r2SCAN gives tetragonal MoSi₂ [I4/mmm, tetragonal] (C11b structure, in shear on (011) along [100], other stresses relaxed) (remark: past the first instability in r2SCAN) a strain normal to the plane (at 17.5% shear strain) of 3.0 %, a strain normal to the plane (at 19.2% shear strain) of 3.6 % and a strain normal to the plane (at 21% shear strain) of 4.3 %. rev-vdW-DF2 predicts that SiCl₂ on a NiSi(010) surface terminated by both Ni and Si atoms (indexed with b < a < c) has a zero-point energy change on adsorption of 0.05 eV, a net Bader charge on the adsorbate of -0.27 e, a work function change on adsorption (one adsorbate per 1.16 nm²) of 0.11 eV and a highest harmonic wavenumber of the adsorbate of 530 cm-1. r2SCAN gives a substitutional Fe impurity at the Ta site in anosovite-type Ta₃N₅ (on the 4c site with 6 N neighbours at a mean 2.08 Å) a Bader charge of the Fe atom (defect charge +4) of 1.56 e, a Bader charge of the Fe atom (defect charge -2) of 1.67 e and a Bader charge of the Fe atom (defect charge -3) of 1.42 e. RPBE//rev-vdW-DF2 predicts that the reaction AlClI₂(a) → AlI₂(a) + Cl(a) on Al-terminated γ-TiAl(110) (remark: this method puts whole depositions too far uphill) has a reaction energy (each species adsorbed separately) of 0.03 eV. r2SCAN+rVV10 gives wurtzite-type AlN with magnesium substituted on 16.7% and hafnium on 16.7% of the cation sites ((0001) film at +3% biaxial strain, one quasi-random Al32Mg8Hf8N48 cell) a density of 4.689 g/cm³, an effective polar phonon frequency (perpendicular to c) of 578 cm-1 and an effective polar phonon frequency (along c) of 445 cm-1. PBEsol predicts that 5 Sn atoms clustered on an α-cristobalite SiO₂(101) surface having 4.9 single surface hydroxyls (one OH per Si) per nm² (unreacted with the surface) (remark: the same calculation in r2SCAN+rVV10 missed its lab check; the flat form isn't level) has an energy of the heaped or upright form less the flat-lying form of -0.55 eV. LAK on r2SCAN geometries gives an In atom (bonded to 6 O; 3.89 Å from the defect) at an O vacancy (charge 0; the missing O was bonded to 2 In and 1 Ga; nearest metals Ga at 1.6 Å, In at 1.7 Å, In at 2.2 Å, Zn at 3.8 Å and In at 3.9 Å) in amorphous oxide with a metal composition of In:Ga:Zn = 2:1:1 (remark: such values missed their lab check, which had only other elements; a learned potential made the glass) a quadrupole coupling C_Q of ¹¹⁵In of 159 MHz. optB88-vdW//rev-vdW-DF2 predicts that the reaction 2 Rh(CH2CHCH2)(CO)2(g) + 5 Al(CH3)3(g) → Rh2Al5(s) + 21/2 C2H2(g) + 4 CO(g) + 17 H2(g) (remark: this method missed its lab check, putting depositions too far uphill) has an electronic reaction energy of 27.80 eV, a reaction free energy with each gas at 1 bar (200 °C) of 10.30 eV, a reaction free energy with each gas at 1 bar (300 °C) of 7.41 eV and a reaction free energy with each gas at 1 bar (400 °C) of 4.49 eV. r2SCAN+rVV10//rev-vdW-DF2 gives the reaction CH₃C(O)₂CHC(C)O* + O* → CH₃C(O)₂CC(C)O* + OH* on the Mo(110) surface (remark: not checked against measurements) a reaction energy (each species adsorbed separately) of 1.40 eV. a mean-field microkinetic model on r2SCAN+rVV10//rev-vdW-DF2 (worse than guessing on published processes) predicts that thermal atomic layer deposition of TiSi₂ from Ti[N(CH₃)₂]4 and then SiH₂Cl₂ on the silicon-terminated C54-TiSi₂(111) surface (doses: 10 Pa for 2 s then 100 Pa for 10 s, with 5 s purges) (remark: this model missed its lab check; growth from the precursor alone may be false; the model has no sink for the precursor's carbon, so any that stays limits growth; saturation is unsure, as dense layers rebuild the surface; no growth of TiSi2, with solid SiC favoured; that may be false, as this functional puts deposition too far uphill; the precursor alone deposits more if its residues can form a compound) has a net Si growth per cycle (300 °C) of 0.010 atoms/nm², a net Ti growth per cycle (300 °C) of 0.0051 atoms/nm², a net Si growth per cycle (400 °C) of 0.014 atoms/nm² and a net Ti growth per cycle (400 °C) of 0.0069 atoms/nm². B2GP-PLYP-D3(BJ)//ωB97X-D3(BJ) gives the gas-phase ion-pair formation e⁻ + Si(NMe2)3(OH) → Si(NMe2)2(OH)⁺ + NMe2⁻ + e⁻ (remark: not checked against measurements) a thermochemical threshold energy at 0 K of 9.11 eV. optB88-vdW//rev-vdW-DF2 gives surface decomposition of Al(C₂H₅)₂F* to Al(C₂H₅)₂* + F* on the Al termination of Al₃Ti(110) (remark: the same calculation in rev-vdW-DF2 missed its lab check) an activation barrier from the adsorbed reactant of 0.54 eV and an energy of the transition state relative to the gas-phase reactant of -0.89 eV. PBEsol on r2SCAN+rVV10 geometries gives tetragonal-phase (P4mm) PbTiO₃(001) with SrO-terminated SrRuO₃(001) top and bottom contacts shorted together (17 cation planes thick, ending in TiO2, cubic perovskite SrRuO3 strained to fit the film, abrupt single-domain model, with Zr in place of all the outermost cations at its top interface, at the top electrode) (remark: the same calculation in r2SCAN+rVV10 missed its lab check; sensitive to spin; a band edge is near the Fermi level in r2SCAN+rVV10, so carriers may spill into the film; carriers spilled into the film in r2SCAN+rVV10, so barriers and fields reflect a pinned band edge, not the interface; includes any change in the interface's bonding) a change in the electron barrier on polarization switching (pointing away from the electrode minus toward it) of 0.73 eV. r2SCAN-D4/SMD//B3LYP-D4 gives the Si-N cleavage reaction in the SiN_x wet etch by aqueous HF (model cluster Si(NH₂)₃-NHSi(OH)₃) (3 further explicit waters, etchant at 1 mol/L, associative path) (remark: this method missed its lab check) a Gibbs energy of the reactant complex relative to the separated reactants (25 °C) of -20.5 kJ/mol, a Gibbs energy of the first transition state relative to the separated reactants (Si-F forms, 25 °C) of 3.1 kJ/mol, a Gibbs energy of the first intermediate relative to the separated reactants (adduct, 25 °C) of -52.9 kJ/mol, a Gibbs energy of the second transition state relative to the separated reactants (H transfer, 25 °C) of -23.9 kJ/mol, a Gibbs energy of the second intermediate relative to the separated reactants (adduct, 25 °C) of -40.3 kJ/mol and a Gibbs energy of the third transition state relative to the separated reactants (H transfer, 25 °C) of -22.0 kJ/mol. r2SCAN+rVV10 predicts that one Ti atom adsorbed on 6% biaxially tensile-strained free-standing pristine monolayer 1H-MoS₂ (remark: this method missed its lab check; may not be converged; the highest hop lies on one face, not in the crossing) has an energy relative to the free atom (at the transition state for passing through) of -2.88 eV and an energy relative to bulk Ti (at the transition state for passing through) of 2.00 eV. transition-state theory on optB88-vdW//r2SCAN+rVV10 predicts that the reaction Ru(dmbd)(CO)3 → RuC9H10O3(NH2)* (in which the surface's Si-N bond parts, with what it took from the surface in brackets; Ru(dmbd)(CO)3 = tricarbonyl(2,3-dimethylbutadiene)ruthenium) on amorphous Si3N4 with 4.3 NH2 and 4.3 NH per nm² (1.16 nm² cell, gas at 10 Pa) (remark: r2SCAN+rVV10 missed its lab check on sticking probabilities; its edge-sharing tetrahedra may be unusually reactive; one patch of a glass that a learned potential made; the product can fall back, so it assumes a further step that takes 1 s; the slab has a lower form; with estimated vibrations) has a log10 of the net rate per site in s⁻¹, ignoring competing reactions (150 °C) of -14.3, a log10 of the net rate per site in s⁻¹, ignoring competing reactions (250 °C) of -12.2, a log10 of the net rate per site in s⁻¹, ignoring competing reactions (350 °C) of -11.5 and a log10 of the net rate per site in s⁻¹, ignoring competing reactions (450 °C) of -12.1. r2SCAN+rVV10 on rescaled r2SCAN geometries gives an interstitial H atom in trigonal Ta₂C [P3̄m1, trigonal] (under 1 bar of H2, if no compound forms) (remark: not checked against measurements) a log10 of the solubility in H atoms per host atom (400 °C) of -2.1 and a log10 of the solubility in H atoms per host atom (800 °C) of -2.6. PBEsol gives self-diffusion along the Σ9 (114)[11̄0] symmetric tilt GB in fcc Cu (remark: the same calculation in r2SCAN missed its lab check) an activation energy including any defect formation (along [1-10]) of 1.26 eV, an activation energy including any defect formation (along [22-1]) of 1.58 eV and an activation energy in the easiest direction minus the bulk's of -0.81 eV. r2SCAN predicts that an O atom (of a hydroxyl; neighbours In at 2.18 Å (which has 5 O), In at 2.25 Å (5 O), In at 2.29 Å (6 O); H at 1.007 Å; 1.01 Å from the defect) at interstitial H (charge +1; as a hydroxyl; nearest metals In at 2.5 Å, In at 2.7 Å, In at 2.7 Å, Ga at 2.8 Å and Ga at 2.9 Å) in a-In-Ga-O (cation ratio In:Ga = 3:1) (remark: such values missed their lab check; a learned potential made the glass; includes a lasting rearrangement of the glass) has a quadrupole coupling C_Q of ¹⁷O of -4.33 MHz and a field-gradient asymmetry η of 0.57. r2SCAN+rVV10 gives a free-standing HfO₂ slab (parent phase: polar orthorhombic Pca21, orientation: (100), cation layers: 6) (polar axis c, with 1 × (O added as a peroxide) on each face per 25 Å² cell) (remark: not checked against measurements) a surface energy (mean of both faces, relative to the crystal and free O2 at 0 K) of 1.96 J/m2, an energy relative to the bulk monoclinic (P21/c) phase and free O2 at 0 K of 559.2 meV per cation, an energy of the crystal that it was cut from relative to the bulk monoclinic (P21/c) phase of 44.8 meV per cation, an energy change from the bare film (per O added as a peroxide, taking up O2, negative if favorable) of -0.046 eV, a magnitude of the difference between its faces' vacuum levels of 0.00 eV and a change in ionisation energy from the bare film (from the bulk band edge, mean of both faces) of -0.22 eV. r2SCAN + Boltzmann transport with a constant mean free path predicts that hexagonal PbTa₃S₆ [P6₃/mcm, hexagonal] (r2SCAN structure) (remark: this method missed its lab check; so anisotropic that a polycrystal's value can lie far from the mean) has an ordinary weak-field Hall coefficient at 295 K (negative if electron-like) (field along a) of 8.86 ×10⁻¹⁰ m³/C, an ordinary weak-field Hall coefficient at 295 K (negative if electron-like) (field along c) of 16.0 ×10⁻¹⁰ m³/C and an ordinary weak-field Hall coefficient at 295 K (negative if electron-like) (averaged over directions) of 11.2 ×10⁻¹⁰ m³/C. transition-state theory on optB88-vdW//r2SCAN+rVV10 gives chlorotrimethylsilane adsorbed on non-crystalline Al₂O₃ with 7.2 surface OH groups per square nanometer (1.11 nm² cell) (remark: not checked against measurements; one patch of a glass that a learned potential made; the slab has a lower form) a Arrhenius activation energy of molecular desorption (250 °C) of 0.74 eV, a log10 of the rate constant of molecular desorption in s⁻¹ (150 °C) of 7.6, a log10 of the rate constant of molecular desorption in s⁻¹ (250 °C) of 9.3, a log10 of the rate constant of molecular desorption in s⁻¹ (350 °C) of 10.5 and a log10 of the rate constant of molecular desorption in s⁻¹ (450 °C) of 11.2. TASK gives V_In + 2 H near the a-HfO₂/a-In₃GaZn₂O₈ interface (3.2 Å into the amorphous In3GaZn2O8 from interface 1) (remark: one site in one model; one charge is only metastable; the glass itself may hold the carrier; the passivant doesn't stay bonded at the defect; includes a wider rearrangement of the stack; the same calculation in HSE06 missed its lab check) a transition level above valence band of amorphous In3GaZn2O8 (+2/+1) of -0.07 eV. RPBE//rev-vdW-DF2 predicts that surface-bound CH₃C(CH₂)NH₂ on (001)-oriented, Mo/N-terminated beta-phase Mo₂N (remark: the same calculation in rev-vdW-DF2 missed its lab check on binding energies) has a harmonic free energy of adsorption at 10 Pa (200 °C) of 0.64 eV, a harmonic free energy of adsorption at 10 Pa (300 °C) of 0.94 eV and a harmonic free energy of adsorption at 10 Pa (400 °C) of 1.23 eV. PBE0-D3(BJ)//ωB97X-D3(BJ) predicts that gaseous Ir(OH)2 (name: dihydroxoiridium) (remark: not checked against measurements; a ground state's spin is unsure) has a vertical ionization energy of 9.01 eV, an adiabatic ionization energy of 8.61 eV, a vertical electron affinity of 1.52 eV and an adiabatic electron affinity of 1.84 eV. ωB97X-D3(BJ) gives the gas-phase addition MoO2Cl2 + SiH2Cl2 → MoO(SiH2ClO)Cl3 a Hirshfeld charge on the Mo in the product of 0.86 e and a Hirshfeld charge on the Si in the product of 0.42 e. r2SCAN+rVV10//rev-vdW-DF2 gives CH₃CCHCCH on the mixed cobalt/silicon-terminated CoSi (100) surface (remark: the same calculation in rev-vdW-DF2 missed its lab check; the slab's lower magnetic state isn't used) a formation energy (against CH4(g) and H2(g)) of 5.03 eV. PBEsol predicts that cubic GaAs [F4̄3m, cubic] (in tension along [100], other stresses relaxed) (remark: not checked against measurements) has an engineering tensile strain at the peak stress of 28.8 %. PBE0-D3(BJ)//ωB97X-D3(BJ) gives gaseous 4-CF3C6H4NH2 (name: 4-(trifluoromethyl)aniline) a vertical ionization energy of 8.27 eV and an adiabatic ionization energy of 7.96 eV. ωB97M-V//ωB97X-D3(BJ) predicts that the gas-phase dissociation BCl(NEt2)⁻ → BCl⁻ + NEt2 (remark: not checked against measurements) has a dissociation energy at 0 K of 4.32 eV. transition-state theory on RPBE//r2SCAN+rVV10 predicts that the reaction As (adatom) + P (top layer) → As (top layer) + P (adatom) (an adatom's exchange into the top layer) on clean (110)-oriented GaP surface (1.25 nm² cell) (remark: not checked against measurements; a lower path may exist) has a log10 of the rate constant of crossing the barrier in s⁻¹ (400 °C) of 3.8, a log10 of the rate constant of crossing the barrier in s⁻¹ (550 °C) of 5.4 and a log10 of the rate constant of crossing the barrier in s⁻¹ (700 °C) of 6.5. PBEsol ΔSCF on r2SCAN+rVV10 geometries gives an N atom (bonded to N, and to Si of the surface) of intact adsorbed N2O on bare Si(100), with buckled dimers (p(2×2)) (coverage 0.85 per nm²) (remark: at best metastable, as a reacted form is lower; less sure, as electrons probably drifted into a level that the hole pulls down) a core-level N 1s binding energy (from the vacuum level of the adsorbate-free surface, calibrated to one measured line) of 402.55 eV.